- bare Ru(0001) surface, intact adsorbed PhSH, at a coverage of 0.99/nm²: r²SCAN on r²SCAN+rVV10 geometries (remark: at best metastable, as a reacted form is lower) surface work function in the presence of the adsorbate 3.77 eV
- bare RuAl(110), adsorbed atomic H, coverage 1.00 per nm²: r²SCAN on r²SCAN+rVV10 geometries surface work function in the presence of the adsorbate 4.74 eV
- Mo(110) with half a monolayer of O adsorbed at three-fold hollows in a (2×1) pattern, intact adsorbed HexSH, at a coverage of 0.89/nm²: r²SCAN on r²SCAN+rVV10 geometries (remark: at best metastable, as a reacted form is lower) surface work function in the presence of the adsorbate 3.95 eV
- bare Ir(111) surface, intact adsorbed AsH3, at a coverage of 0.98/nm²: r²SCAN on r²SCAN+rVV10 geometries (remark: at best metastable, as a reacted form is lower) surface work function in the presence of the adsorbate 4.67 eV
- bare Cu(111), intact adsorbed HfF4, coverage 1.14 per nm²: r²SCAN on r²SCAN+rVV10 geometries surface work function in the presence of the adsorbate 5.69 eV
- bare NiSi(010), in the setting Pnma, whose b is the shortest axis, intact adsorbed O3, coverage 0.89 per nm²: r²SCAN on r²SCAN+rVV10 geometries (remark: the thin slab distorts; the surface is metastable, as it has a lower form; at best metastable, as a reacted form is lower) surface work function in the presence of the adsorbate 5.20 eV
- bare Rh(111) surface, reacted SiMe2Cl2 (split into C2H6ClSi (on Rh) and Cl (on Rh)), at a coverage of 1.01/nm²: r²SCAN on r²SCAN+rVV10 geometries (remark: other products may be lower) surface work function in the presence of the adsorbate 4.65 eV
- bare TiN (100) substrate, intact adsorbed 1,2,4-triazole, at a coverage of 0.86/nm²: r²SCAN on r²SCAN+rVV10 geometries surface work function in the presence of the adsorbate 2.71 eV
- bare C54-TiSi2(001), intact adsorbed benzotriazole, coverage 0.64 per nm²: r²SCAN on r²SCAN+rVV10 geometries (remark: the thin slab distorts; the surface is metastable, as it has a lower form) surface work function in the presence of the adsorbate 3.51 eV
- bare Al(111), adsorbed product of the step MoCl5 → MoCl4* + Cl*, coverage 0.91 per nm²: r²SCAN on r²SCAN+rVV10 geometries (remark: the product may have lower forms) surface work function in the presence of the adsorbate 5.06 eV
- uncovered (111) face of CoSi2 with a terminal silicon–cobalt–silicon trilayer, reacted SiH3Cl (split into SiH3 (on Co and Si) and Cl (on Co and Si)), at a coverage of 0.91/nm²: r²SCAN on r²SCAN+rVV10 geometries (remark: other products may be lower) surface work function in the presence of the adsorbate 4.92 eV
- bare NiAl (110) substrate, intact adsorbed CF, at a coverage of 1.08/nm²: r²SCAN on r²SCAN+rVV10 geometries (remark: at best metastable, as a reacted form is lower) surface work function in the presence of the adsorbate 5.04 eV